Within PBEsol, orthorhombic magnesium silicon nitride (space group #33) (at a pressure of 4 GPa) is found to have a hole mass (harmonic mean over directions) of 1.399 m_e and a median energy of the optical transitions of 8.895 eV.